Within PBEsol, Ga5AlP4As2 (space group No. 6) is found to have a compression modulus of 80 GPa. Pt2AgIrCu4Al12 (space group No. 8) was studied in SevenNet-l3i5 (machine-learned potential), where its compression modulus equals 112 GPa. Sc6CuTe2 (space group No. 189) was studied in PBEsol, where its compression modulus equals 79 GPa. Within PBEsol, Ti3VIn2 (space group No. 38) is found to have a compression modulus of 116 GPa. Within PBEsol, YZnSbO (space group No. 129) is found to have a compression modulus of 74 GPa. Within r2SCAN, TaTi2WMo2 (space group No. 123) is found to have a compression modulus of 204 GPa. Within PBEsol, TiTa2Mo6 (space group No. 162) is found to have a compression modulus of 243 GPa. Within PET-OMat-S (machine-learned potential), CoGa2 (space group No. 63) is found to have a compression modulus of 125 GPa. LaPt4CuGa2 (space group No. 166) was studied in PBEsol, where its compression modulus equals 146 GPa. Within SevenNet-l3i5 (machine-learned potential), ZrV6MnFe (space group No. 8) is found to have a compression modulus of 159 GPa. Within r2SCAN, BaAg2Zn2 (space group No. 69) is found to have a compression modulus of 51 GPa. Ti2IrSi2 (space group No. 12) was studied in PET-OMAD-S (machine-learned potential), where its compression modulus equals 168 GPa. Within PET-OMat-S (machine-learned potential), ordered TiMn4Al0.75Ga0.25 (space group No. 215) is found to have a compression modulus of 186 GPa. La6CoRhC8 (space group No. 2) was studied in MACE-MPA-0 (machine-learned potential), where its compression modulus equals 89 GPa. Within PET-MAD-S 1.6 (machine-learned potential), Cu5Al11 (space group P4mm) is found to have a compression modulus of 103 GPa. Re2WNi12 (space group No. 87) was studied in PBEsol, where its compression modulus equals 272 GPa.